First-principles data

| Compound | Symmetry | Method | Remark | Magnetic moment [μB/atom] |
|---|---|---|---|---|
| VTcTe | No. 216 | r2SCAN+rVV10 | - | 0.0 |
| Ba₉Cd₄Sb₈Te | No. 55 | r2SCAN+rVV10 | - | 0.0 |
| Mg₂Zn₅Al₂O₁₄H₁₄Br₄Cl₂F₄ | No. 2 | r2SCAN+rVV10 | - | 0.0 |
| Zr3CuAu5 | I4mm | r²SCAN | the magnetic order is undecided | 0.0 |
| GeAs4 | R-3m | r2SCAN+rVV10 | - | 0.0 |
| BaAu12 | Fm-3c | r²SCAN | - | 0.0 |
| PbSn₃Te₄ | No. 221 | r2SCAN+rVV10 | - | 0.0 |
| Co₂Fe₃Se₁₃ | No. 11 | r²SCAN | - | 0.0 |
| Co2Ti10N5TeI2 | P-4m2 | r²SCAN | the magnetic order is undecided | 0.1 |
| Er₃Ru₄Al₁₂ | No. 194 | r²SCAN | 4f moments left out; the magnetic order is undecided | 0.0 |
| RbAlF₄ (rubidium tetrafluoroaluminate) | No. 127 | r²SCAN | - | 0.0 |
| Po₂Te₃ | No. 156 | r2SCAN+rVV10 | - | 0.0 |
| Ca2Ir2O7 | Fd-3m | r²SCAN | - | 0.1 |
| Li₂Te (lithium telluride) | No. 194 | HSE06+D3 | - | 0.0 |
| Li₂GaGeO₃N | No. 4 | HSE | - | 0.0 |
| Ta₃Te₂ | No. 139 | r2SCAN+rVV10 | - | 0.0 |
| RaThHg₂Tl₂ | No. 187 | GGA-PBEsol | - | 0.0 |
| FeBe₄Si | No. 216 | r²SCAN | - | 0.0 |
| In₄Ge₄O₁₃F | No. 216 | r2SCAN+rVV10 | - | 0.0 |
| Sc₄BC₄ | No. 139 | r²SCAN | - | 0.0 |
| MgAlAsSe | No. 160 | HSE | - | 0.0 |
| YZr2Co2NiSb3 | P3m1 | r²SCAN | - | 0.0 |
| LaCoSn | No. 129 | r²SCAN | - | 0.0 |
| Cu₂Ga₃AsSe₂S₂ | No. 119 | r²SCAN | - | 0.0 |